DFT results

## the reaction Ru(PF3)5(g) + 5 N2O(g) → Ru(s) + 5 POF3(g) + 5 N2(g)
rev-vdW-DF2 results
remark: this method missed its lab check, putting depositions too far uphill
ΔE_elec of reaction: -12.93 eV
Gibbs free energy of reaction at 200 °C and 1 bar partial pressure of each gas: -15.96 eV
Gibbs free energy of reaction at 300 °C and 1 bar partial pressure of each gas: -16.53 eV
Gibbs free energy of reaction at 400 °C and 1 bar partial pressure of each gas: -17.09 eV